First-principles data

Q: What does HSE06 hybrid DFT give for monoclinic V3O5F [P21, no. 4]?
A: The largest absolute integrated magnetization in any V atomic sphere is 1.50 Bohr magnetons.

Task: estimate the HSE06 hybrid DFT result for trigonal TlCrMo2O8 [P-3m1, no. 164].
Answer: largest absolute integrated magnetization in any Cr atomic sphere 2.40 Bohr magnetons

Q: What does HSE06 hybrid DFT give for tetragonal BiCrSbO6 [P42nm, no. 102]?
A: The largest absolute integrated magnetization in any Cr atomic sphere is 2.43 Bohr magnetons, the largest absolute integrated magnetization in any O atomic sphere is 0.11 Bohr magnetons and the largest absolute integrated magnetization in any Bi atomic sphere is 0.11 Bohr magnetons.

Task: estimate the HSE06 hybrid DFT result for CrP4O12 [C2/c].
Answer: largest absolute integrated magnetization in any Cr atomic sphere 1.92 Bohr magnetons

Q: What does HSE06 hybrid DFT give for trigonal Ba3ZnFe2O9 [P-3m1, no. 164]?
A: The largest absolute integrated magnetization in any Fe atomic sphere is 3.10 Bohr magnetons.

Task: estimate the HSE06 hybrid DFT result for tetragonal ScPaV2O8 [I-4, no. 82].
Answer: largest absolute integrated magnetization in any V atomic sphere 0.74 Bohr magnetons

Q: What does HSE06 hybrid DFT give for triclinic Ti3Se5 [P-1, no. 2]?
A: The largest absolute integrated magnetization in any Ti atomic sphere is 0.97 Bohr magnetons.

Q: What does HSE06 hybrid DFT give for rhombohedral BiNi2FeO6 [R3, no. 146]?
A: The largest absolute integrated magnetization in any Fe atomic sphere is 4.01 Bohr magnetons, the largest absolute integrated magnetization in any Ni atomic sphere is 1.70 Bohr magnetons and the largest absolute integrated magnetization in any O atomic sphere is 0.13 Bohr magnetons.

Q: What does HSE06 hybrid DFT give for orthorhombic CsVO(PO4) [P212121, no. 19]?
A: The largest absolute integrated magnetization in any V atomic sphere is 0.70 Bohr magnetons.

Q: What does HSE06 hybrid DFT give for monoclinic TiVO4 [P21/c, no. 14]?
A: The largest absolute integrated magnetization in any V atomic sphere is 0.81 Bohr magnetons.

Task: estimate the HSE06 hybrid DFT result for triclinic Tb2Cu(SO4)2(TeO3)2 [P-1, no. 2] (remark: 4f moments left out).
Answer: largest absolute integrated magnetization in any Cu atomic sphere 0.76 Bohr magnetons

Task: estimate the HSE06 hybrid DFT result for monoclinic BaCoTeO5 [C2/c, no. 15].
Answer: largest absolute integrated magnetization in any Co atomic sphere 2.52 Bohr magnetons

Task: estimate the HSE06 hybrid DFT result for triclinic CoI2·2H2O [P-1, no. 2].
Answer: largest absolute integrated magnetization in any Co atomic sphere 2.55 Bohr magnetons

Task: estimate the HSE06 hybrid DFT result for double perovskite Nd2MgIrO6 (remark: 4f moments left out).
Answer: largest absolute integrated magnetization in any Ir atomic sphere 0.51 Bohr magnetons

Q: What does HSE06 hybrid DFT give for triclinic RbAg2TeCl8 [P-1, no. 2]?
A: The largest absolute integrated magnetization in any Ag atomic sphere is 0.17 Bohr magnetons and the largest absolute integrated magnetization in any Cl atomic sphere is 0.14 Bohr magnetons.

Task: estimate the HSE06 hybrid DFT result for monoclinic TlAgMnCl4 [P21/m, no. 11].
Answer: largest absolute integrated magnetization in any Mn atomic sphere 4.31 Bohr magnetons

Task: estimate the HSE06 hybrid DFT result for orthorhombic Ti3Cu4Si4 [Immm, no. 71].
Answer: largest absolute integrated magnetization in any Ti atomic sphere 0.57 Bohr magnetons

Q: What does HSE06 hybrid DFT give for K3Ag2HgF9 [C2/m]?
A: The largest absolute integrated magnetization in any Ag atomic sphere is 0.59 Bohr magnetons and the largest absolute integrated magnetization in any F atomic sphere is 0.10 Bohr magnetons.

Task: estimate the HSE06 hybrid DFT result for Tl2PbAuBr6 [P-1].
Answer: largest absolute integrated magnetization in any Au atomic sphere 0.34 Bohr magnetons

Task: estimate the HSE06 hybrid DFT result for triclinic KHgRu2O8 [P-1, no. 2].
Answer: largest absolute integrated magnetization in any Ru atomic sphere 0.55 Bohr magnetons and largest absolute integrated magnetization in any O atomic sphere 0.22 Bohr magnetons

Q: What does HSE06 hybrid DFT give for Mn3O4(OH)2 [C2/m]?
A: The largest absolute integrated magnetization in any Mn atomic sphere is 3.30 Bohr magnetons.

Q: What does HSE06 hybrid DFT give for Ag2BiF6 [C2/m]?
A: The largest absolute integrated magnetization in any Ag atomic sphere is 0.33 Bohr magnetons and the largest absolute integrated magnetization in any F atomic sphere is 0.11 Bohr magnetons.

Task: estimate the HSE06 hybrid DFT result for rhombohedral Li2SrVCl6 [R3, no. 146].
Answer: largest absolute integrated magnetization in any V atomic sphere 2.52 Bohr magnetons

Q: What does HSE06 hybrid DFT give for NaAg2MnCl6 [P1]?
A: The largest absolute integrated magnetization in any Mn atomic sphere is 4.47 Bohr magnetons, the largest absolute integrated magnetization in any Ag atomic sphere is 0.34 Bohr magnetons and the largest absolute integrated magnetization in any Cl atomic sphere is 0.10 Bohr magnetons.